First-principles data

According to PBE+D3(BJ), a sheet of GeSSe in P2/m (3 layers) (remark: doubtful) has an electronic DOS in a window of about ±0.2 eV centered on the Fermi energy of 0.128 states/eV per atom.

At the vdW-DF-cx level, a neutral Ge-on-Se antisite in GeSe2 in I-42d (24-atom cell) shows a theoretical max. energy gap near EF of 1.028 eV and a theoretical occupied-unoccupied gap of 1.028 eV. Experiment gives undoped GeSe2 (amorphous) an optical gap of 2.25 eV.

According to LDA, a neutral sulfur-on-selenium antisite defect (S_Se) in trigonal In2SeS in P-3m1 (under -1.5% of biaxial strain in the (0001) plane, 32-atom cell, from the pure elements) (remark: doubtful: it includes the strain energy of another functional's geometry) has a formation enthalpy of -0.29 eV.

According to PBEsol, a neutral Si vacancy in TaSiC2 in R3m (28-atom cell, from the pure elements) has a formation enthalpy of 3.82 eV.